First-principles data

Task: estimate the LAK ΔSCF on r2SCAN geometries result for the O atom (of those within 4 Å) whose 1s level changes most at interstitial H (charge -1) in amorphous Ga-Zn oxide (Ga:Zn = 5:1) (remark: not checked against measurements; a learned potential made the glass; some sites include a lasting rearrangement of the glass; most sites probably have a lower form).
Answer: 1-standard-deviation spread of the O 1s XPS chemical shift over 8 sites 0.24 eV

Task: estimate the LAK ΔSCF on r2SCAN geometries result for the O atom (of those within 4 Å) whose 1s level changes most at an O vacancy holding one H (charge -1; with two electrons trapped on metals) in amorphous oxide with a metal composition of In:Ga:Zn = 1:1:2 (remark: not checked against measurements; a learned potential made the glass; most sites may ionize in a larger cell; most sites include a lasting rearrangement of the glass; most sites are probably less stable than at charge +1).
Answer: 1-standard-deviation spread of the O 1s XPS chemical shift over 13 sites 0.67 eV

Task: estimate the LAK ΔSCF on r2SCAN geometries result for the O atom (of those within 4 Å) whose 1s level changes most at an O vacancy holding one H (charge -1; with two electrons trapped on metals) in non-crystalline In-Ga oxide of metal composition In:Ga = 1:1 (remark: not checked against measurements; a learned potential made the glass; some sites may ionize in a larger cell; most sites are probably less stable than at charge +1).
Answer: 1-standard-deviation spread of the O 1s XPS chemical shift over 10 sites 0.29 eV

Q: What does HSE06 ΔSCF on r2SCAN geometries give for the O atom (of those within 4 Å) whose 1s level changes most at interstitial H (charge -1) in amorphous oxide with a metal composition of In:Ga:Zn = 1:1:4 (remark: not checked against measurements; a learned potential made the glass; some sites include a lasting rearrangement of the glass; most sites probably have a lower form)?
A: The 1-standard-deviation spread of the O 1s XPS chemical shift over 16 sites is 0.56 eV.

Task: estimate the r2SCAN ΔSCF result for a hydroxyl's O at interstitial H (charge +1) in amorphous oxide with a metal composition of In:Ga:Zn = 2:1:1 (remark: a learned potential made the glass; some sites aren't minima in HSE06; some sites include a lasting rearrangement of the glass).
Answer: 1-standard-deviation spread of the O 1s XPS chemical shift over 27 sites 0.35 eV

Task: estimate the LAK ΔSCF on r2SCAN geometries result for the O atom (of those within 4 Å) whose 1s level changes most at interstitial H (charge -1) in non-crystalline Ga-Zn oxide of metal composition Ga:Zn = 2:1 (remark: not checked against measurements; a learned potential made the glass; most sites include a lasting rearrangement of the glass; most sites probably have a lower form).
Answer: 1-standard-deviation spread of the O 1s XPS chemical shift over 6 sites 0.61 eV

Task: estimate the LAK ΔSCF on r2SCAN geometries result for the O atom (of those within 4 Å) whose 1s level changes most at an O vacancy holding one H (charge +1) in non-crystalline In-Zn oxide of metal composition In:Zn = 2:1 (remark: not checked against measurements; a learned potential made the glass; some sites include a lasting rearrangement of the glass).
Answer: 1-standard-deviation spread of the O 1s XPS chemical shift over 6 sites 0.30 eV

Task: estimate the r2SCAN ΔSCF result for the O atom (of those within 4 Å) whose 1s level changes most at an O vacancy (charge +2) in non-crystalline In-Zn oxide of metal composition In:Zn = 1:1 (remark: not checked against measurements; a learned potential made the glass; some sites aren't minima in HSE06; some sites include a lasting rearrangement of the glass).
Answer: 1-standard-deviation spread of the O 1s XPS chemical shift over 16 sites 0.41 eV

Q: What does HSE06 ΔSCF on r2SCAN geometries give for the O atom (of those within 4 Å) whose 1s level changes most at an O vacancy holding one H (charge +1) in non-crystalline Ga-Zn oxide of metal composition Ga:Zn = 1:1 (remark: not checked against measurements; a learned potential made the glass; some sites include a lasting rearrangement of the glass)?
A: The 1-standard-deviation spread of the O 1s XPS chemical shift over 6 sites is 0.26 eV.

Q: What does r2SCAN ΔSCF give for a hydroxyl's O at interstitial H (charge -1; with two electrons trapped on metals) in amorphous In-Ga-Zn oxide (In:Ga:Zn = 3:2:1) (remark: a learned potential made the glass; some sites may ionize in a larger cell; some sites include a lasting rearrangement of the glass; most sites are probably less stable than at charge +1)?
A: The 1-standard-deviation spread of the O 1s XPS chemical shift over 8 sites is 0.30 eV.

Q: What does LAK ΔSCF on r2SCAN geometries give for the O atom (of those within 4 Å) whose 1s level changes most at interstitial H (charge -1) in non-crystalline In-Zn oxide of metal composition In:Zn = 5:1 (remark: not checked against measurements; a learned potential made the glass; some sites include a lasting rearrangement of the glass; most sites probably have a lower form)?
A: The 1-standard-deviation spread of the O 1s XPS chemical shift over 8 sites is 0.30 eV.

Task: estimate the r2SCAN ΔSCF result for a hydroxyl's O at interstitial H (charge +1) in low-density amorphous structure of InGaZnO4 at 5.53 grams per cubic centimetre (remark: a learned potential made the glass; some sites aren't minima in HSE06; some sites include a lasting rearrangement of the glass).
Answer: 1-standard-deviation spread of the O 1s XPS chemical shift over 32 sites 0.44 eV

Q: What does LAK ΔSCF on r2SCAN geometries give for the O atom (of those within 4 Å) whose 1s level changes most at interstitial H (charge -1) in amorphous oxide with a metal composition of In:Ga:Zn = 1:4:1 (remark: not checked against measurements; a learned potential made the glass; some sites include a lasting rearrangement of the glass; most sites probably have a lower form)?
A: The 1-standard-deviation spread of the O 1s XPS chemical shift over 8 sites is 0.51 eV.

Task: estimate the LAK ΔSCF on r2SCAN geometries result for the O atom (of those within 4 Å) whose 1s level changes most at an O vacancy holding one H (charge +1) in amorphous oxide with a metal composition of In:Ga:Zn = 3:1:2 (remark: not checked against measurements; a learned potential made the glass; some sites aren't minima in HSE06; some sites include a lasting rearrangement of the glass).
Answer: 1-standard-deviation spread of the O 1s XPS chemical shift over 19 sites 0.42 eV

Task: estimate the LAK ΔSCF on r2SCAN geometries result for a hydroxyl's O at an O vacancy holding two H (charge +2) in amorphous oxide with a metal composition of In:Ga:Zn = 1:2:1 (remark: a learned potential made the glass; some sites include a lasting rearrangement of the glass).
Answer: 1-standard-deviation spread of the O 1s XPS chemical shift over 4 sites 0.53 eV

Task: estimate the r2SCAN ΔSCF result for a hydroxyl's O at an O vacancy holding two H (charge +2) in amorphous In-Ga oxide (In:Ga = 3:1) (remark: a learned potential made the glass; some sites include a lasting rearrangement of the glass).
Answer: 1-standard-deviation spread of the O 1s XPS chemical shift over 4 sites 0.47 eV

Task: estimate the LAK ΔSCF on r2SCAN geometries result for the O atom (of those within 4 Å) whose 1s level changes most at an O vacancy holding one H (charge -1; with two electrons trapped on metals) in non-crystalline In-Ga oxide of metal composition In:Ga = 1:5 (remark: not checked against measurements; a learned potential made the glass; some sites include a lasting rearrangement of the glass; most sites are probably less stable than at charge +1).
Answer: 1-standard-deviation spread of the O 1s XPS chemical shift over 6 sites 0.48 eV